O-vacancy defect in a-In-Sn-Zn-O of metal composition In:Sn:Zn = 3:1:2 (atomic), E_F = E_C, 20 sampled sites capable of trapping electrons | HSE06 (relaxed in HSE06) (remark: a learned potential made the glass; not checked against measurements) | proportion of sites with a stable charge of +2 100 %
O-vacancy defect in an a-Ga-Zn-O film composition of Ga:Zn = 1:2 (atomic), E_F = E_C, 28 sampled sites capable of trapping electrons | HISS (remark: a learned potential made the glass; not checked against measurements) | proportion of sites with a stable charge of +2 4 %